4H-silicon carbide, N dopant on a C site paired with a Si vacancy defect, hexagonal C site plus cubic (k) Si site, M(q = -2) = 1 μ_B, M(q = -3) = 0 μ_B | HSE06 + one-dimensional multiphonon theory (remark: such values missed their lab check badly, and real capture can be far faster) | direct nonradiative multiphonon electron capture cross section at T = 300 K, initial charge state -2 7e-20 cm² | direct nonradiative multiphonon electron capture cross section at T = 150 K, initial charge state -2 6.4e-21 cm² | direct nonradiative multiphonon electron capture cross section at T = 450 K, initial charge state -2 2e-19 cm² | electron capture coefficient C_n at 300 K by direct multiphonon capture, initial charge state -2 1.4e-12 cm³/s | apparent activation energy for thermally activated electron capture, from σ_n(T) near 300 K, capture at charge -2 0.07 eV
monoclinic HfO2 in P21/c, Sn on Hf's site next to interstitial H, net spin 0 μB at charge -1 and 1 μB at charge -2, in a metastable form at charge -2 | HISS + one-dimensional multiphonon theory with HSE06 coupling (remark: one charge is never the lowest (negative U); the pair isn't bound at some charges; such values missed their lab check badly, and real capture can be far faster) | direct nonradiative multiphonon electron capture cross section at T = 300 K, initial charge state -1 9e-18 cm²
gallium nitride (GaN), Al dopant on a Ga site paired with a Fe dopant on a Ga site, total spin moment of 5 μB in the 0 charge state and 4 μB in the -1 charge state | HSE06 + one-dimensional multiphonon theory (remark: such values missed their lab check badly, and real capture can be far faster) | direct nonradiative multiphonon electron capture cross section at T = 300 K, initial charge state 0 3.7e-17 cm² | direct nonradiative multiphonon electron capture cross section at T = 150 K, initial charge state 0 5.5e-17 cm² | direct nonradiative multiphonon electron capture cross section at T = 450 K, initial charge state 0 2.8e-17 cm² | electron capture coefficient C_n at 300 K by direct multiphonon capture, initial charge state 0 9.6e-10 cm³/s | apparent activation energy for thermally activated electron capture, from σ_n(T) near 300 K, capture at charge 0 -0.02 eV